Simulation summary

We ran SevenNet-l3i5 (machine-learned potential) on Bi2Se (space group P-3m1) (-1.2% biaxial strain in the (10-10) plane) and found that its volume per atom is 32.0 A^3/atom.